Calculated properties

G0W0@ωB97X-D3(BJ)//ωB97X-D3(BJ) run on gaseous Cl2O, name: dichlorine monoxide finished: binding energy of occupied level 7 (counted from the highest, with levels of like energy grouped) = 17.8 eV